formula & space group & method & result \\
\hline
LaRhPdIn & P-3m1 & r²SCAN & palladium 4d occupation number per atom 9.3; mean energy of the filled palladium 4d states measured from the Fermi level -3.02 eV; indium 5s occupation number per atom 1.2; mean energy of the filled indium 5s states measured from the Fermi level -6.01 eV; indium 5p occupation number per atom 2.0; mean energy of the filled indium 5p states measured from the Fermi level -2.71 eV \\
FrPbI$_2$Br & No. 123 & r²SCAN+rVV10 & lead 6s occupation number per atom 1.9; lead 6s band centre (filled states only, valence band top at zero) -7.44 eV; lead 6p occupation number per atom 1.6; iodine 5p occupation number per atom 5.4; iodine 5p band centre (filled states only, valence band top at zero) -2.05 eV; bromine 4p occupation number per atom 5.5 \\
barium platinum arsenide Ba$_4$PtAs & No. 140 & r²SCAN & arsenic 4p occupation number per atom 4.9; mean energy of the filled arsenic 4p states measured from the Fermi level -2.14 eV \\
C30H22Fe2N4O4 & P-1 & r²SCAN+rVV10 & nitrogen 2p occupation number per atom 3.4; nitrogen 2p band centre (filled states only, valence band top at zero) -5.27 eV; hydrogen 1s occupation number per atom 0.7; hydrogen 1s band centre (filled states only, valence band top at zero) -7.02 eV; iron 3d occupation number per atom 6.7; iron 3d band centre (filled states only, valence band top at zero) -0.62 eV \\
ordered Rb$_{0.5}$Li$_{0.5}$BaI$_3$ & No. 146 & r²SCAN+rVV10 & rubidium 4p occupation number per atom 6.0; rubidium 4p band centre (filled states only, valence band top at zero) -9.44 eV; barium 5p occupation number per atom 6.0; barium 5p band centre (filled states only, valence band top at zero) -12.02 eV; iodine 5p occupation number per atom 5.7; iodine 5p band centre (filled states only, valence band top at zero) -0.77 eV \\
ordered Cs$_{0.5}$Rb$_{0.5}$AsS$_2$ & No. 5 & r²SCAN+rVV10 & arsenic 4p occupation number per atom 2.7; sulfur 3p occupation number per atom 4.7; sulfur 3p band centre (filled states only, valence band top at zero) -2.03 eV \\
mercury chromium plutonium oxide HgCrPuO$_6$ & No. 15 & r²SCAN+U & plutonium 5f occupation number per atom 4.7; plutonium 5f band centre (filled states only, valence band top at zero) -2.92 eV; oxygen 2p occupation number per atom 4.6; oxygen 2p band centre (filled states only, valence band top at zero) -3.57 eV \\
intermetallic NiPd$_{14}$Ag & No. 38 & r²SCAN & nickel 3d occupation number per atom 8.6; mean energy of the filled nickel 3d states measured from the Fermi level -2.41 eV; palladium 4d occupation number per atom 9.3; mean energy of the filled palladium 4d states measured from the Fermi level -2.54 eV; silver 4d occupation number per atom 9.8; mean energy of the filled silver 4d states measured from the Fermi level -4.38 eV \\
C24H36N2O6S2 & P-1 & r²SCAN+rVV10 & carbon 2p occupation number per atom 2.9; carbon 2p band centre (filled states only, valence band top at zero) -4.81 eV; hydrogen 1s occupation number per atom 0.7; hydrogen 1s band centre (filled states only, valence band top at zero) -5.45 eV; oxygen 2p occupation number per atom 4.9; oxygen 2p band centre (filled states only, valence band top at zero) -3.41 eV \\
C$_{16}$H$_{32}$Co$_3$N$_6$O$_{16}$S$_2$ & No. 2 & r²SCAN+rVV10 & nitrogen 2p occupation number per atom 3.6; nitrogen 2p band centre (filled states only, valence band top at zero) -6.39 eV; hydrogen 1s occupation number per atom 0.6; hydrogen 1s band centre (filled states only, valence band top at zero) -6.49 eV; cobalt 3d occupation number per atom 7.2; cobalt 3d band centre (filled states only, valence band top at zero) -1.81 eV \\
manganese iron silicide MnFe$_3$Si$_8$ & No. 123 & r²SCAN & manganese 3d occupation number per atom 6.3; mean energy of the filled manganese 3d states measured from the Fermi level -2.39 eV; iron 3d occupation number per atom 7.2; mean energy of the filled iron 3d states measured from the Fermi level -2.66 eV; silicon 3p occupation number per atom 2.8; mean energy of the filled silicon 3p states measured from the Fermi level -5.25 eV \\
intermetallic FeCo$_{14}$Ga & No. 65 & r²SCAN & iron 3d occupation number per atom 6.7; mean energy of the filled iron 3d states measured from the Fermi level -3.32 eV; cobalt 3d occupation number per atom 7.7; mean energy of the filled cobalt 3d states measured from the Fermi level -3.19 eV; gallium 4s occupation number per atom 1.3; mean energy of the filled gallium 4s states measured from the Fermi level -8.07 eV \\
AgSn4 & P4/nbm & r²SCAN & silver 4d occupation number per atom 9.7; mean energy of the filled silver 4d states measured from the Fermi level -5.52 eV; tin 5s occupation number per atom 1.7; mean energy of the filled tin 5s states measured from the Fermi level -6.76 eV; tin 5p occupation number per atom 2.4; mean energy of the filled tin 5p states measured from the Fermi level -3.22 eV \\
La2Zn4In3Al & P-4m2 & r²SCAN & lanthanum 5d occupation number per atom 2.4; mean energy of the filled lanthanum 5d states measured from the Fermi level -2.01 eV; lanthanum 4f occupation number per atom 0.1; mean energy of the filled lanthanum 4f states measured from the Fermi level -1.39 eV; zinc 3d occupation number per atom 9.9; mean energy of the filled zinc 3d states measured from the Fermi level -7.56 eV \\
Tl$_2$Ag$_3$(PO$_4$)$_3$ & No. 15 & r²SCAN & thallium 6s occupation number per atom 0.7; thallium 6s band centre (filled states only, valence band top at zero) -7.27 eV; thallium 6p occupation number per atom 0.7; thallium 6p band centre (filled states only, valence band top at zero) -5.51 eV; silver 4d occupation number per atom 9.9; silver 4d band centre (filled states only, valence band top at zero) -1.29 eV \\
Sr2Ir2GaSn3 & Cm & r²SCAN & tin 5s occupation number per atom 1.5; mean energy of the filled tin 5s states measured from the Fermi level -7.54 eV; tin 5p occupation number per atom 2.9; mean energy of the filled tin 5p states measured from the Fermi level -3.00 eV \\
magnesium platinum antimonide MgPt$_7$Sb$_2$ & No. 139 & r²SCAN & platinum 5d occupation number per atom 9.1; mean energy of the filled platinum 5d states measured from the Fermi level -3.27 eV; antimony 5s occupation number per atom 1.6; mean energy of the filled antimony 5s states measured from the Fermi level -10.44 eV; antimony 5p occupation number per atom 3.2; mean energy of the filled antimony 5p states measured from the Fermi level -4.79 eV \\
strontium platinum silver germanide Sr$_2$Pt$_3$AgGe$_4$ & No. 115 & r²SCAN & platinum 5d occupation number per atom 9.0; mean energy of the filled platinum 5d states measured from the Fermi level -3.70 eV; silver 4d occupation number per atom 9.8; mean energy of the filled silver 4d states measured from the Fermi level -5.45 eV; germanium 4s occupation number per atom 1.6; mean energy of the filled germanium 4s states measured from the Fermi level -8.87 eV \\
lithium manganese iron oxide Li$_3$MnFeO$_6$ & No. 5 & r²SCAN+U & manganese 3d occupation number per atom 4.8; manganese 3d band centre (filled states only, valence band top at zero) -3.54 eV; iron 3d occupation number per atom 5.6; iron 3d band centre (filled states only, valence band top at zero) -5.36 eV; oxygen 2p occupation number per atom 5.0; oxygen 2p band centre (filled states only, valence band top at zero) -2.43 eV \\
bismuth tin selenide Bi$_2$Sn$_3$Se$_6$ & No. 166 & r²SCAN+rVV10 & bismuth 6s occupation number per atom 2.0; bismuth 6s band centre (filled states only, valence band top at zero) -10.95 eV; bismuth 6p occupation number per atom 2.4; tin 5s occupation number per atom 1.9; tin 5s band centre (filled states only, valence band top at zero) -6.00 eV; tin 5p occupation number per atom 1.7 \\
intermetallic VMnRuPt & No. 47 & r²SCAN & vanadium 3d occupation number per atom 3.8; mean energy of the filled vanadium 3d states measured from the Fermi level -2.15 eV; manganese 3d occupation number per atom 5.5; mean energy of the filled manganese 3d states measured from the Fermi level -2.85 eV; ruthenium 4d occupation number per atom 7.4; mean energy of the filled ruthenium 4d states measured from the Fermi level -2.61 eV \\
La$_6$GeSe$_5$ & No. 12 & r²SCAN+rVV10 & lanthanum 5d occupation number per atom 2.1; lanthanum 4f occupation number per atom 0.2; mean energy of the filled lanthanum 4f states measured from the Fermi level -2.27 eV; germanium 4s occupation number per atom 1.3; mean energy of the filled germanium 4s states measured from the Fermi level -7.92 eV; germanium 4p occupation number per atom 3.0 \\
potassium copper manganese selenide K$_2$CuMnSe$_4$ & No. 70 & r²SCAN+rVV10 & selenium 4p occupation number per atom 4.8; mean energy of the filled selenium 4p states measured from the Fermi level -2.57 eV \\
Bi$_3$CmS$_6$ & No. 11 & r²SCAN+rVV10 & sulfur 3p occupation number per atom 4.7; sulfur 3p band centre (filled states only, valence band top at zero) -2.37 eV \\
Na$_2$USiO$_6$ & No. 142 & r²SCAN & uranium 6d occupation number per atom 1.8; uranium 6d band centre (filled states only, valence band top at zero) -3.47 eV; uranium 5f occupation number per atom 2.5; uranium 5f band centre (filled states only, valence band top at zero) -1.96 eV; silicon 3p occupation number per atom 0.9; silicon 3p band centre (filled states only, valence band top at zero) -3.82 eV \\
HgN$_2$F$_2$ & No. 12 & r²SCAN+rVV10 & mercury 5d occupation number per atom 9.9; mercury 5d band centre (filled states only, valence band top at zero) -3.78 eV; nitrogen 2p occupation number per atom 3.0; nitrogen 2p band centre (filled states only, valence band top at zero) -4.45 eV; fluorine 2p occupation number per atom 5.7; fluorine 2p band centre (filled states only, valence band top at zero) -2.43 eV \\
calcium silver fluoride CaAgF$_4$ & No. 88 & r²SCAN & silver 4d occupation number per atom 9.3; silver 4d band centre (filled states only, valence band top at zero) -2.26 eV; fluorine 2p occupation number per atom 5.7; fluorine 2p band centre (filled states only, valence band top at zero) -2.54 eV \\
barium copper tin germanide BaCu$_2$SnGe & No. 129 & r²SCAN & barium 5p occupation number per atom 6.0; mean energy of the filled barium 5p states measured from the Fermi level -13.18 eV; copper 3d occupation number per atom 9.7; mean energy of the filled copper 3d states measured from the Fermi level -3.03 eV; tin 5s occupation number per atom 1.6; mean energy of the filled tin 5s states measured from the Fermi level -7.20 eV \\
iron silicide Fe$_6$Si & No. 166 & r²SCAN & iron 3d occupation number per atom 6.8; mean energy of the filled iron 3d states measured from the Fermi level -2.52 eV; silicon 3p occupation number per atom 3.3; mean energy of the filled silicon 3p states measured from the Fermi level -4.64 eV \\
Sc5Ga2Al & I4/mcm & r²SCAN & aluminum 3p occupation number per atom 2.9; mean energy of the filled aluminum 3p states measured from the Fermi level -1.63 eV \\
niobium vanadium aluminum boride Nb$_2$VAlB$_8$ & No. 191 & r²SCAN & niobium 4d occupation number per atom 4.1; mean energy of the filled niobium 4d states measured from the Fermi level -4.21 eV; vanadium 3d occupation number per atom 3.9; mean energy of the filled vanadium 3d states measured from the Fermi level -3.40 eV; aluminum 3p occupation number per atom 1.4; mean energy of the filled aluminum 3p states measured from the Fermi level -8.76 eV \\
intermetallic TaMo$_3$ & No. 71 & r²SCAN & tantalum 5d occupation number per atom 3.9; mean energy of the filled tantalum 5d states measured from the Fermi level -2.50 eV; molybdenum 4d occupation number per atom 5.2; mean energy of the filled molybdenum 4d states measured from the Fermi level -2.59 eV \\